DFT results

formula & symmetry & system & theory & length of lattice vector a [angstrom] & unit-cell parameter c [angstrom] & density [g cm⁻³] & ⟨dNN⟩ [angstrom] & smallest first-neighbour distance of aluminum [angstrom] & longest Al–neighbour distance in the first coordination sphere [angstrom] & lab value \\
\hline
ZnAl₂Se₄ & R-3m, rhombohedral & biaxially strained by +2% in the (0001) plane & HSE06+D3 & 3.917 & 38.37 & 4.252 & 2.396 & 2.295 & 2.484 & unstrained ZnAl2Se4 (I-4): density 4.37 g/cm³ (direct experimental density, not x-ray) \\